r²SCAN+rVV10 run on clean (110) surface of tungsten, reaction Hf(NMe2)4 → C8H23HfN4* + H* (by C-H scission; Hf(NMe2)4 = tetrakis(dimethylamido)hafnium) at a full inhibitor layer of (tert-butyl)(dimethylamino)dimethylsilane (bound by SiMe2(tBu)(NMe2) → SiC8H20N* + ½ H2; 2.0 per nm²), surface cell area 1.48 nm² (remark: the inhibitors move aside, over an unknown barrier) finished: q_Bader of the reacting W atom at the transition state = 0.16 e, q_Bader of the reacting C atom at the transition state = 0.31 e, q_Bader of the reacting H atom at the transition state = -0.28 e